Within r2SCAN+rVV10, trimethylindium adsorbed on a-SiO$_2$ with a surface OH coverage of 4.1 per nm² (1.45 nm² periodic slab model) (remark: one patch of a glass that a learned potential made; the slab has a lower form) is found to have a minimum interatomic distance between In of the adsorbed molecule and O of the substrate surface of 2.47 Å and a q$_{Bader}$ of the adsorbed molecule of 0.04 e.